Calculations on the reaction Ti(N(CH3)2)2(NH)Cl* → Ti(N(CH3)2)2(NH)* + Cl* on N/Ti-terminated TiN(100) with harmonic transition-state theory on RPBE//rev-vdW-DF2 yield a log10 of the forward rate constant in s⁻¹ (200 °C) of 4.6, a log10 of the forward rate constant in s⁻¹ (300 °C) of 6.2, a log10 of the forward rate constant in s⁻¹ (400 °C) of 7.3 and a log10 of the backward rate constant in s⁻¹ (300 °C, per site at unit coverages) of 7.4.
With RPBE//rev-vdW-DF2, we obtain for the overall reaction Mo(C6H6)2(g) + 3 (CH3)3CNH2(g) → Mo(s) + 3 CH3CN(g) + 9 C2H4(g) (remark: this method missed its lab check, putting depositions too far uphill) an electronic reaction energy of 6.47 eV, a reaction free energy with each gas at 1 bar (200 °C) of -1.06 eV, a reaction free energy with each gas at 1 bar (300 °C) of -2.45 eV and a reaction free energy with each gas at 1 bar (400 °C) of -3.83 eV.